First-principles data

We ran PET-OMAD-S (machine-learned potential) on AuSr3N in Pm-3m and found that its E_f is -0.57 eV atom⁻¹.

When MoPt2 in I4/mmm is calculated with DFT-HSE06, the E_f is -0.26 eV atom⁻¹.

We ran DFT-HSE06 on ZnIr3 in Cmmm and found that its E_f is -0.08 eV atom⁻¹.

When Ca6AgAuGa4 in I4/mmm is calculated with SOGGA (remark: doubtful: it includes the strain energy of another functional's geometry), the E_f is -0.44 eV atom⁻¹.

We ran DFT-r2SCAN on InSc2N3 in Immm and found that its E_f is -1.43 eV atom⁻¹.

When In2B2AsBi3 in C2 is calculated with r2SCAN+SOC, the E_f is 0.37 eV atom⁻¹.

We ran r2SCAN+SOC on Zn2Rh4HfMg in P4/mmm and found that its E_f is -0.72 eV atom⁻¹.

We ran DFT (LDA) on AlTlPAs in P-4m2 and found that its E_f is -0.16 eV atom⁻¹.

When CaAu2Al in R-3m is calculated with r2SCAN+D3(BJ) (remark: doubtful: it includes the strain energy of another functional's geometry), the E_f is -0.65 eV atom⁻¹.

We ran MS-PBEl on PtRh5 in P4/mmm and found that its E_f is -0.02 eV atom⁻¹.

When Ga4AlP2Bi3 in R3m is calculated with DFT-r2SCAN, the E_f is -0.13 eV atom⁻¹.

When Mg3Ir2RhSn3 in P-62m is calculated with DFT-r2SCAN, the E_f is -0.41 eV atom⁻¹.

When Cu2GeSTe2 in Imm2 is calculated with DFT-r2SCAN, the E_f is -0.18 eV atom⁻¹.

When scheelite-type BaMoO4 in I41/a is calculated with DFT-PBEsol, the E_f is -2.60 eV atom⁻¹. In the lab, it shows a formation enthalpy of -373.8 kcal/mol (298 K).

When In5GaAs4Sb2 in C222 is calculated with DFT-PBEsol, the E_f is -0.14 eV atom⁻¹.

We ran SCAN+rVV10 on Zn4AuZr in P6/mmm and found that its E_f is -0.36 eV atom⁻¹.